Simulation summary

r2SCAN+rVV10 run on amorphous HfO2 surface with OH at an areal density of 6.7 nm⁻², Cl atom (bonded to Hf of the surface) of reacted SiMeCl3 (split into CH3Cl2Si (on O) and Cl (on Hf)), adsorbate coverage of 0.84 per nm² (remark: one small patch, and a learned potential made the glass; other products may be lower) finished: bond length Cl-Hf (to the surface) = 2.56 Å, height above the adsorbate-free surface's top heavy atom = -1.1 Å